Calculations on a silicon atom occupying a gallium lattice site in zincblende gallium(III) phosphide (space group F-43m) (+1 charge state, T$_d$ symmetry) with PBEsol at r²SCAN's lattice yield an average distance between the defect Si and its 4 neighbouring P atoms in a supercell of 64 lattice sites sampled at a single k-point of 2.293 Å.